[HSE06 hybrid DFT] IrPdSrO6 (#163): calculated minimum direct band gap = 2.01 eV
[r²SCAN+rVV10] PuLa2Rb3Te6 (#12): calculated minimum direct band gap = 0.97 eV, calculated Eg^SOC = 0.83 eV
[r²SCAN+rVV10] RbTl2In3Br6 (C2/m): calculated minimum direct band gap = 2.12 eV, calculated Eg^SOC = 1.97 eV
[HSE06 hybrid DFT] Cd2Ag2RbCl7 (#139): calculated minimum direct band gap = 3.83 eV, calculated Eg^SOC = 2.24 eV
[HSE06 hybrid DFT] AgNaK2Cl4 (#74): calculated minimum direct band gap = 4.72 eV, calculated Eg^SOC = 4.58 eV
[HSE06 hybrid DFT] MgI2 (R-3m): calculated minimum direct band gap = 4.65 eV, calculated Eg^SOC = 3.84 eV, calculated smallest direct gap including spin–orbit coupling (SOC) = 4.30 eV
[HSE06 hybrid DFT] IrAgK2Br6 (#148): calculated minimum direct band gap = 2.15 eV, calculated Eg^SOC = 2.05 eV, calculated smallest direct gap including spin–orbit coupling (SOC) = 2.05 eV
[HSE06 hybrid DFT] PuCs2Br6 (#225): calculated minimum direct band gap = 2.39 eV
[HSE06 hybrid DFT] C12H24Ca2CoN6O24 (#2): calculated minimum direct band gap = 3.60 eV
[HSE06 hybrid DFT] Na3Bi2MnS6 (C2/m): calculated minimum direct band gap = 0.57 eV, calculated Eg^SOC = 0.48 eV
[HSE06 hybrid DFT] double perovskite AgCs2AsBr6: calculated minimum direct band gap = 2.63 eV, calculated Eg^SOC = 1.37 eV
[HSE06 hybrid DFT] Gd2GeAt2 (#164): calculated minimum direct band gap = 0.90 eV
[HSE06 hybrid DFT] Pu2YLi3S6 (#12): calculated minimum direct band gap = 2.49 eV
[HSE06 hybrid DFT] MgZn4Se8O20 (#1): calculated minimum direct band gap = 3.30 eV, calculated Eg^SOC = 3.28 eV
[HSE06 hybrid DFT] Ba3Tl4O9 (#146): calculated minimum direct band gap = 0.98 eV, calculated Eg^SOC = 0.93 eV, calculated smallest direct gap including spin–orbit coupling (SOC) = 0.93 eV
[HSE06 hybrid DFT] PuThCa2N4 (#10): calculated minimum direct band gap = 1.72 eV